First-principles data

Li$_{2}$Ag$_{5}$In in I4/mmm, no. 139 by r2SCAN meta-GGA -> density 8.10 g/cm³, cohesive energy 2.64 eV/atom, states at Fermi level 0.237 per eV per atom
NaTl$_{3}$Th$_{2}$Te$_{6}$ in C2/m, no. 12 by r2SCAN+rVV10 -> formation energy -1.03 eV/atom